Calculated properties

At the r²SCAN level, an ordered alloy formed by replacing 1 out of every 2 Al atoms with Ga in aluminum nitride [P6₃mc] (wurtzite structure, neutral AlGaN2 cell of symmetry P3m1, Ga fills whole (0001) planes, in tension along [0001], other stresses relaxed) shows a volume change at 1% tensile strain of 0.6 %, a volume change at 2.5% tensile strain of 1.6 %, a volume change at 5% tensile strain of 3.4 %, a volume change at 7.5% tensile strain of 5.3 %, a volume change at 10% tensile strain of 7.4 % and a volume change at 12.5% tensile strain of 9.7 %.

At the r²SCAN level, an ordered alloy formed by replacing 1 out of every 4 Ga atoms with Al in gallium arsenide [F4̄3m] (neutral Ga3AlAs4 cell of symmetry P-43m, in shear on (111) along [11-2], other stresses relaxed) shows a shear-induced dilatation at 21% shear strain of -1.0 %, a shear-induced dilatation at 24.5% shear strain of -1.4 %, a shear-induced dilatation at 28% shear strain of -1.9 %, a shear-induced dilatation at 31.5% shear strain of -2.5 %, a shear-induced dilatation at 35% shear strain of -3.3 % and a shear-induced dilatation at 38.5% shear strain of -4.2 %.

At the r²SCAN level, SiO2 [P3121] (α-quartz structure, in shear on (0001) along [-12-10], other stresses relaxed) (remark: the indices depend on the axes' setting, which may be turned 180° about c from the usual one; past the first instability in r2SCAN) shows a shear-induced dilatation at 14% shear strain of 0.5 % and a shear-induced dilatation at 14.4% shear strain of 0.7 %.

At the r²SCAN level, MoSi2 [I4/mmm] (C11b structure, in shear on (010) along [100], other stresses relaxed) shows a shear-induced dilatation at 1.4% shear strain of 0.0 %, a shear-induced dilatation at 3.5% shear strain of 0.1 %, a shear-induced dilatation at 7% shear strain of 0.5 %, a shear-induced dilatation at 10.5% shear strain of 1.2 % and a shear-induced dilatation at 14% shear strain of 2.1 %.

At the r²SCAN level, NiAl [Pm-3m] (in biaxial tension in (110), equal strains in the plane, free along its normal) shows a change in volume when biaxially strained by 12% of 14.3 %, a change in volume when biaxially strained by 13% of 15.0 % and a change in volume when biaxially strained by 14% of 15.4 %.

According to r²SCAN, tantalum nitride [Fm3̄m] (in tension along [110], other stresses relaxed) (remark: in r2SCAN the structure is unstable, or nearly so, even before it's strained) has a volume change at 1% tensile strain of 0.2 %, a volume change at 2.5% tensile strain of 0.5 %, a volume change at 5% tensile strain of 0.9 %, a volume change at 6.2% tensile strain of 1.1 %, a volume change at 6.9% tensile strain of 1.1 % and a volume change at 7.2% tensile strain of 1.2 %.

At the r²SCAN level, an ordered alloy with Al on 1 of 4 Ga sites in GaN [P63mc] (wurtzite structure, neutral Ga3AlN4 cell of symmetry P3m1, Al fills whole (0001) planes, in tension along [0001], other stresses relaxed) shows a volume change at 14% tensile strain of 11.2 %, a volume change at 14.5% tensile strain of 11.7 %, a volume change at 15% tensile strain of 12.2 %, a volume change at 15.6% tensile strain of 13.0 %, a volume change at 16.2% tensile strain of 13.7 % and a volume change at 17.5% tensile strain of 15.3 %.

According to r²SCAN, titanium nitride [Fm3̄m] (under a constant hydrostatic pressure of 8 GPa, in shear on (110) along [1-10], other stresses relaxed, stress and strain counted from the hydrostatic state) (remark: past the first instability in r2SCAN) has a shear-induced dilatation at 14% shear strain of 2.9 %, a shear-induced dilatation at 17.5% shear strain of 4.4 %, a shear-induced dilatation at 21% shear strain of 6.0 %, a shear-induced dilatation at 24.5% shear strain of 7.8 % and a shear-induced dilatation at 28% shear strain of 9.6 %.

At the r²SCAN level, copper [Fm3̄m] (under a constant hydrostatic pressure of 8 GPa, in tension along [100], other stresses relaxed, stress and strain counted from the hydrostatic state) (remark: past the first instability in r2SCAN) shows a volume change at 10% tensile strain of 2.7 %, a volume change at 12.5% tensile strain of 3.8 %, a volume change at 15% tensile strain of 5.0 %, a volume change at 17.5% tensile strain of 6.4 %, a volume change at 20% tensile strain of 7.8 % and a volume change at 22.5% tensile strain of 9.2 %.

At the r²SCAN level, tantalum [Im3̄m] (under a constant hydrostatic pressure of 8 GPa, in tension along [100], other stresses relaxed, stress and strain counted from the hydrostatic state) shows a volume change at 1% tensile strain of 0.2 %, a volume change at 2.5% tensile strain of 0.7 %, a volume change at 5% tensile strain of 1.4 %, a volume change at 7.5% tensile strain of 2.0 %, a volume change at 10% tensile strain of 2.7 % and a volume change at 12.5% tensile strain of 3.3 %.

At the r²SCAN level, an ordered alloy formed by replacing 1 out of every 32 Si atoms with B in silicon [Fd3̄m] (neutral Si31B cell of symmetry I-43m, in tension along [111], other stresses relaxed) (remark: past the peak, where the crystal may have given way) shows a volume change at 17.2% tensile strain of 13.4 %.

At the r²SCAN level, WSi2 [I4/mmm] (C11b structure, in biaxial tension in (001), equal strains in the plane, free along its normal) (remark: past the first instability in r2SCAN) shows a change in volume when biaxially strained by 14% of 25.9 %, a change in volume when biaxially strained by 16% of 29.5 % and a change in volume when biaxially strained by 18% of 32.8 %.

According to r²SCAN, indium phosphide [F4̄3m] (under a constant hydrostatic pressure of 4 GPa, in shear on (111) along [11-2], other stresses relaxed, stress and strain counted from the hydrostatic state) has a shear-induced dilatation at 1.4% shear strain of 0.0 %, a shear-induced dilatation at 3.5% shear strain of 0.0 %, a shear-induced dilatation at 7% shear strain of -0.1 %, a shear-induced dilatation at 10.5% shear strain of -0.4 %, a shear-induced dilatation at 14% shear strain of -0.7 % and a shear-induced dilatation at 17.5% shear strain of -1.0 %.

At the r²SCAN level, silicon nitride [P6₃/m] (β-Si3N4-type structure, in compression along [2-1-10], other stresses relaxed) (remark: the structure may change to another form before the highest stress) shows a volumetric strain (expansion positive) under 14.5% compressive strain of -7.2 %, a volumetric strain (expansion positive) under 14.8% compressive strain of -7.5 %, a volumetric strain (expansion positive) under 15% compressive strain of -7.4 %, a volumetric strain (expansion positive) under 15.2% compressive strain of -7.7 %, a volumetric strain (expansion positive) under 15.5% compressive strain of -7.8 % and a volumetric strain (expansion positive) under 15.8% compressive strain of -8.0 %.

At the r²SCAN level, lithium niobate [R3c] (LiNbO3-type structure, in uniaxial strain normal to (11-20), lateral lattice held) shows a volume change at 1.2% tensile strain of 1.2 %, a volume change at 3% tensile strain of 3.0 %, a volume change at 6% tensile strain of 6.0 %, a volume change at 7.5% tensile strain of 7.5 %, a volume change at 8.1% tensile strain of 8.1 % and a volume change at 9% tensile strain of 9.0 %.

According to r²SCAN, ruthenium [P6₃/mmc] (under a constant hydrostatic pressure of 8 GPa, in shear on (0001) along [1-100], other stresses relaxed, stress and strain counted from the hydrostatic state) has a shear-induced dilatation at 17.5% shear strain of 1.4 %.